We ran HSE06+TS (on r²SCAN+rVV10's structures) on HfTaSe4 (P2/m) (scheme: MBD-FI, parts: layers) and found that its HSE06+TS exfoliation energy is 28.7 meV/Å².
We ran HSE06+TS on AlSiS3 (R-3) (scheme: MBD-FI, parts: layers) and found that its HSE06+TS exfoliation energy is 23.0 meV/Å².
When Co2TaSbO6 (P-3) (scheme: MBD-FI, parts: layers) is calculated with HSE06+TS (on r²SCAN+U+rVV10's structures), the HSE06+TS exfoliation energy is 23.6 meV/Å².
We ran HSE06+TS (on r²SCAN+rVV10's structures) on CdPd2Te6 (R-3) (scheme: MBD-FI, parts: layers) and found that its HSE06+TS exfoliation energy is 41.1 meV/Å².
We ran HSE06+TS (on r²SCAN+rVV10's structures) on As2Te3 (P-31c) (scheme: MBD, parts: layers) and found that its HSE06+TS exfoliation energy is 14.8 meV/Å².
When Mn13V2O30 (R-3) (scheme: MBD-FI, parts: layers) is calculated with HSE06+TS (on r²SCAN+U+rVV10's structures), the HSE06+TS exfoliation energy is 23.5 meV/Å².
When Sn2(OH)Cl2F3 (P1) (scheme: MBD-FI, parts: layers) is calculated with HSE06+TS (on r²SCAN+rVV10's structures), the HSE06+TS exfoliation energy is 31.0 meV/Å².
We ran HSE06+TS (on r²SCAN+rVV10's structures) on BiMnSbSeS3 (Cmc21) (scheme: MBD-FI, parts: layers) and found that its HSE06+TS exfoliation energy is 28.1 meV/Å².